Simulation summary

Calculations on Y2O3 (Pbcn) (at 5 GPa) with r²SCAN yield a unit-cell parameter a of 8.233 Å, a b-axis length of 5.710 Å, a cell length c of 5.821 Å, a D_calc of 5.481 g cm⁻³, an average distance from each atom to its closest neighbor of 2.216 Å and a shortest bond length from Y to its first coordination sphere of 2.213 Å. As measured, Y2O3 (cubic, Ia-3) at ambient pressure has a density of 5.033 g/cm³.

With r²SCAN, we obtain for Si (C2/m) ((001) in-plane biaxial strain of +4.5%) a unit-cell parameter a of 14.45 Å, a b-axis length of 4.021 Å, a cell length c of 6.172 Å, a D_calc of 2.096 g cm⁻³, an average distance from each atom to its closest neighbor of 2.359 Å and a shortest bond length from Si to its first coordination sphere of 2.311 Å. When unstrained Si (phase not stated) is measured, the density is 2.33 g/cm³ (p+ diffused layer).

Calculations on InGaTe3 (P21/m) with r2SCAN+D3(BJ) yield a unit-cell parameter a of 7.307 Å, a b-axis length of 4.181 Å, a cell length c of 11.49 Å, a D_calc of 5.506 g cm⁻³, an average distance from each atom to its closest neighbor of 2.687 Å and an angle β between the conventional lattice vectors a and c of 102.8 °.

Calculations on Rh5Pt (Cmmm) with r²SCAN yield a unit-cell parameter a of 3.822 Å, a b-axis length of 11.47 Å, a cell length c of 3.823 Å, a D_calc of 14.05 g cm⁻³ and an average distance from each atom to its closest neighbor of 2.676 Å.

Calculations on In4PAsSb2 (Cm) with r²SCAN yield a unit-cell parameter a of 14.77 Å, a b-axis length of 4.442 Å, a cell length c of 7.692 Å, a D_calc of 5.404 g cm⁻³, an average distance from each atom to its closest neighbor of 2.655 Å and an angle β between the conventional lattice vectors a and c of 100.0 °.

Calculations on Cs2RbTlCl4 (I4/mmm) (-2% uniaxial strain parallel to [001]) with HSE yield a unit-cell parameter a of 6.854 Å, a cell length c of 13.38 Å, a D_calc of 3.684 g cm⁻³, an average distance from each atom to its closest neighbor of 3.328 Å, a shortest bond length from Tl to its first coordination sphere of 3.275 Å and a largest Tl–ligand distance in the first coordination shell of 3.427 Å.

With r²SCAN, we obtain for MgCdHgTe3 (P-4m2) a unit-cell parameter a of 4.632 Å, a cell length c of 19.48 Å, a D_calc of 5.722 g cm⁻³ and an average distance from each atom to its closest neighbor of 2.819 Å.

Calculations on GaAl2P3 (Imm2) ((001) in-plane biaxial strain of +1%) with GGA-PBEsol yield a unit-cell parameter a of 3.901 Å, a b-axis length of 11.70 Å, a cell length c of 5.403 Å, a D_calc of 2.917 g cm⁻³, an average distance from each atom to its closest neighbor of 2.371 Å and a shortest bond length from Al to its first coordination sphere of 2.373 Å.

With GGA-PBEsol, we obtain for MnCoAl (P4/nmm) a unit-cell parameter a of 2.764 Å, a cell length c of 8.831 Å, a D_calc of 6.933 g cm⁻³ and an average distance from each atom to its closest neighbor of 2.399 Å.

Calculations on In2Al2PAs3 (P-4m2) with HSE yield a unit-cell parameter a of 4.128 Å, a cell length c of 11.69 Å, a D_calc of 4.496 g cm⁻³, an average distance from each atom to its closest neighbor of 2.502 Å, a shortest bond length from P to its first coordination sphere of 2.547 Å and a largest P–ligand distance in the first coordination shell of 2.547 Å.

Calculations on Zn6S5Te (Cm) with HSE yield a unit-cell parameter a of 20.37 Å, a b-axis length of 3.925 Å, a cell length c of 6.792 Å, a D_calc of 4.409 g cm⁻³, an average distance from each atom to its closest neighbor of 2.368 Å and an angle β between the conventional lattice vectors a and c of 109.4 °.

With r²SCAN, we obtain for Cd2Zn4SeS5 (P1) a unit-cell parameter a of 6.826 Å, a b-axis length of 6.828 Å, a cell length c of 6.861 Å, a D_calc of 4.594 g cm⁻³, an average distance from each atom to its closest neighbor of 2.374 Å and a shortest bond length from S to its first coordination sphere of 2.321 Å.

Calculations on CaCdAl8O14 (C2) with r²SCAN yield a unit-cell parameter a of 12.73 Å, a b-axis length of 8.875 Å, a cell length c of 5.425 Å, a D_calc of 3.336 g cm⁻³, an average distance from each atom to its closest neighbor of 1.793 Å and an angle β between the conventional lattice vectors a and c of 105.8 °.

Calculations on Ba4InGa5Si2 (Imm2) with r²SCAN yield a unit-cell parameter a of 4.381 Å, a b-axis length of 20.68 Å, a cell length c of 7.645 Å, a D_calc of 5.125 g cm⁻³ and an average distance from each atom to its closest neighbor of 2.831 Å.

Calculations on zinc-blende SiGe (F-43m) ((111) in-plane biaxial strain of +2.4%) with r²SCAN yield a unit-cell parameter a of 5.618 Å, a D_calc of 3.775 g cm⁻³, an average distance from each atom to its closest neighbor of 2.405 Å, a shortest bond length from Ge to its first coordination sphere of 2.405 Å, a largest Ge–ligand distance in the first coordination shell of 2.442 Å and a lattice strain perpendicular to the (111) planes of -0.789 %.

With r²SCAN, we obtain for GaAlO2 (R-3m) a unit-cell parameter a of 2.801 Å, a cell length c of 18.18 Å, a D_calc of 5.189 g cm⁻³, an average distance from each atom to its closest neighbor of 1.931 Å, a shortest bond length from Al to its first coordination sphere of 1.891 Å and a largest Al–ligand distance in the first coordination shell of 1.891 Å.